First-principles data

compound; symmetry; method; remark; bulk modulus B0 [GPa]
Nb3Si5As; No. 5; HSE06; -; 186
Ti4MoAl; P4/mmm; PET-MAD-S 1.6 (machine-learned potential); doubtful: the cell is unstable against strain in DFT; 120
YCuZnAl; R3m; PBEsol; -; 79
MgSc2Zn; No. 225; BLYP; -; 55
PdCuPO; No. 129; MACE-MPA-0 (machine-learned potential); -; 97
NaCaLuF6; No. 143; SevenNet-0 (machine-learned potential); -; 83
Zr6AgIn; No. 200; PBEsol; -; 110
V8Pd; I4/mmm; MACE-MPA-0 (machine-learned potential); -; 187